BaYMnTe4 (P21/m) | r2SCAN+rVV10 | net spin moment 0.0 μ_B/atom
In3TiBr6 (P21/c) | r2SCAN+U+rVV10 | net spin moment 0.1 μ_B/atom